DFT results

| compound | symmetry | method | max. Γ phonon freq. (computed cell) [1/cm] | ΔE relative to the I4/m configuration [meV per atom] |
|---|---|---|---|---|
| Sr2ZrSnO6 | P4/mcc | DFT (PBE) | 763.6 | 7.271 |